crystal & symmetry & method & energy released on reaction with solid magnesium [eV per Mg atom] & first-stage gravimetric Mg uptake capacity [%] \\
\hline
IrMgY & P-62m, hexagonal & DFT-r2SCAN & 0.01 & 70.6 \\